r2SCAN with HSE06 band edges gives Ir on Sn's site in rutile SnO2 in P42/mnm a ZPL for capture of a valence-band hole (initial charge state 0) of 1.99 eV, a lattice relaxation energy for hole capture by the 0 charge state of 0.58 eV, an average phonon energy ⟨ħω⟩ for hole trapping at a defect of charge 0 of 79 meV, a HR factor S, lower limit (h⁺ capture, charge state 0) of 7.4, a classical barrier ΔE_b for non-radiative hole capture in the 0 charge state of 0.85 eV and an emission linewidth at 300 K for hole capture by the 0 charge state of 0.53 eV.

r²SCAN predicts that β-Ga2O3:Ta (C2/m, [Ta] = 9.5×10²⁰ cm⁻³, on 2.5% of Ga sites) (periodic array of neutral dopants, site beside 6 O, at the undoped r2SCAN lattice) (remark: the same calculation in HSE06 missed its lab check) has a SOC-induced change in the optical effective mass (undoped host, rigid-band approximation, same electron concentration) of 0.0 %.

r2SCAN with half a core hole predicts that an O atom (neighbours In at 2.12 Å (which has 5 O), In at 2.15 Å (6 O), In at 2.19 Å (5 O), In at 2.20 Å (5 O)) in In2O3 in the amorphous phase (melt-quench model no. 4, without defects, 1 eV smearing, energy calibration from the experimental ZnO peak position) (remark: not checked against measurements; a learned potential made the glass) has a peak absorption cross section at the oxygen K edge (1st peak out of 3) of 1.33 Mb, an O K-edge XANES peak height (absolute cross section, 2nd of 3 peaks) of 0.78 Mb and an O K-edge XANES peak cross-section (peak 3 of 3) of 0.84 Mb.

rev-vdW-DF2//r2SCAN+rVV10 gives the reaction SiCl2(g) + H* → SiHCl2* (insertion in a surface bond) at a surface Si atom on H-covered Si0.75Ge0.25(001)-2×1, strained to the lattice of Si (−1.0%) (2.36 nm² cell) (remark: not checked against measurements; one random arrangement of the alloy) a ΔE_ads before reaction (negative if bound) of -0.55 eV and a reaction energy ΔE, separated reactants → product of -1.72 eV.

HSE06 (relaxed in HSE06) gives one added water molecule (whole or as two hydroxyls) in amorphous In-Ga-Zn oxide (In:Ga:Zn = 4:1:1) (at a site beside a void where it rests at charge 0 as two hydroxyls, with O bonded to Zn at 2.08 Å, In at 2.26 Å, In at 2.26 Å, and O bonded to In at 2.09 Å, In at 2.17 Å) (remark: a learned potential made the glass; not checked against measurements, and a related check on crystals missed; one site in one model) an energy of two hydroxyls relative to the intact molecule of -0.43 eV.

HSE06 predicts that a missing titanium atom (v_Ti) in tetragonal strontium titanium oxide (charge -3, spin 1/2, about C1 symmetry, nucleus: O with 2 Ti at 1.88 to 2.05 Å and 2 Sr at 2.58 to 2.60 Å, 2.79 Å from the atom with the most spin) (remark: this charge is never the stable one; some of the distortion may be the host's own) has an a_iso(¹⁷O) of -2.82 MHz, a ¹⁷O anisotropic hfi parameter (A∥ − a)/2 of -3.13 MHz, a C_Q(¹⁷O) of -1.46 MHz, an EFG asymmetry parameter η of 0.37, a N↑ − N↓ in the atom's Voronoi cell of 0.014 electrons and a site-projected net spin of p character (PAW sphere) of 0.014 electrons.

r2SCAN+rVV10 with spin–orbit coupling gives Zn replacing one Sn atom in isolated 1L puckered SnS (remark: depends on the cell's size; one charge is never the lowest in HSE06 (negative U); an unsure charge correction; such values missed their lab check) a (+2/+1) level relative to the valence band maximum of -0.10 eV, a (+2/+1) level's depth below the conduction band minimum of 1.89 eV and an ε(+2/+1) vs. vacuum of -5.06 eV.

scalar-relativistic MP2 gives a free pair of neutral sodium and ruthenium atoms (collision: head-on, energy: CM frame, electronic state: lowest found) (remark: not checked against measurements) a classical turning point at 1000 eV of 0.4925 Å and a classical turning point at 3000 eV of 0.3241 Å.